An In atom (bonded to 5 O and 1 H; to 6 O without the defect; 1.89 Å from the defect) at an O vacancy holding one H (charge +1; as H on metal; the missing O was bonded to 2 In, 1 Ga and 1 Zn; nearest metals In at 2.1 Å, Zn at 2.2 Å, Ga at 2.2 Å, In at 2.8 Å and Ga at 3.3 Å) in non-crystalline InGaZnO4 formed by cooling at 3 kelvin per picosecond was studied in LAK on r2SCAN geometries (remark: such values missed their lab check, which had only other elements; a learned potential made the glass; includes a lasting rearrangement of the glass), where its quadrupole coupling C_Q of ¹¹⁵In equals 114 MHz.